Simulation summary

At the PBEsol level, chalcopyrite CdGeAs2 (I-42d) shows a formation energy of -0.06 eV per atom. Measurements on CdGeAs2 (I-42d) find a formation enthalpy of -64.8 kJ/mol, or -0.168 eV/atom.
At the r2SCAN level, monoclinic Ba1 Fe4 S5 (No. 12) shows a formation energy of -0.92 eV per atom.
According to r2SCAN, K2Ge2O5 (R3) has a formation energy of -1.83 eV per atom.
According to r2SCAN, orthorhombic Fe1 K1 Mg1 Te3 (No. 63) has a formation energy of -0.73 eV per atom.
At the PBE level, monoclinic tristrontium uranate (Sr3UO6) (No. 14) shows a formation energy of -3.10 eV per atom. In the lab, Sr3UO6 (P21) shows a formation enthalpy of -3255.4 kJ/mol (298 K, from dissolution in 5.075 M HCl, solution calorimetry).
At the PBE level, Mg4N2Te (Fd-3m) shows a formation energy of -0.64 eV per atom.
According to PBE, monoclinic Cr1 Mn1 Na3 S5 (No. 12) has a formation energy of -0.88 eV per atom.
According to r2SCAN, cubic lanthanum aluminate (No. 221) has a formation energy of -3.62 eV per atom. When LaAlO3 (R-3c) is measured, the formation enthalpy is -3.7185 eV/atom (298 K).
According to r²SCAN+rVV10, monoclinic Ba1 Na1 Pd1 S7 (No. 12) (treated as non-magnetic) has a formation energy of -0.80 eV per atom.
According to PBE, tetragonal B3 Li1 (No. 127) has a formation energy of -0.24 eV per atom.
According to r²SCAN+rVV10, triclinic Au1 F7 Tc1 (No. 2) has a formation energy of -1.85 eV per atom.
At the r2SCAN level, triclinic Ba4 K2 O11 W2 (No. 1) shows a formation energy of -2.71 eV per atom.
At the r²SCAN+rVV10 level, tetragonal sodium hydroxide (NaOH) (No. 139) shows a formation energy of -1.39 eV per atom. When NaOH (rhombic, Cmcm) is measured, the formation enthalpy is -425 kJ/mol (298 K).
At the PBEsol level, Ca4Ag4Al (I4/mmm) shows a formation energy of -0.29 eV per atom.
At the r2SCAN level, orthorhombic Ag2 K3 O4 (No. 63) shows a formation energy of -0.92 eV per atom.
At the r²SCAN+rVV10 level, trigonal Cl12 Na5 Ti2 (No. 147) shows a formation energy of -2.01 eV per atom.